Calculated properties

HfSbS in C2/m; r2SCAN; resistivity times mean free path along worst axis 106 ×10⁻¹⁶ Ω m²